compound	system	functional	remark	result
the reaction Ru(C6H6)(chd)* → Ru(cyclo[CH2CHCHCHCHCH])(C6H6)* + H* on Ru(0001)	chd: 1,3-cyclohexadiene	RPBE//rev-vdW-DF2	this method puts whole depositions too far uphill	surface reaction energy ΔE, each adsorbate in its own cell -0.99 eV
clean Mo(110) surface	reaction Hf(NEtMe)4 → Hf(NEtMe)3* + NEtMe* (Hf(NEtMe)4 = tetrakis(ethylmethylamido)hafnium), A = 1.12 nm² per cell	rev-vdW-DF2//r2SCAN+rVV10	not checked against measurements	reaction energy with the products still adsorbed and the surface annealed, referenced to the separated reactants -3.09 eV